Tl2Ge2S5 in C2/c, No. 15 was studied in DD-r2SCANH with spin-orbit coupling, where its difference between the lowest direct and fundamental band gaps (E_dir − Eg) in DD-r2SCANH equals 0.10 eV.

Mg2Fe2Se5 in C2 was studied in r2SCAN+rVV10, where its formation enthalpy equals -0.77 eV/atom.

Within r2SCAN, Ga2Ge7 in P-3m1, No. 164 is found to have a volumetric mass density of 5.30 g/cc, an energy relative to competing phases of 20 meV atom⁻¹, a cohesive energy (E_coh) of 3.63 eV/atom and a density of states at the Fermi level of 0.05 per eV per atom.

NaCr5C9Se8 in C2/m was studied in LDA, where its incompressibility equals 53 GPa.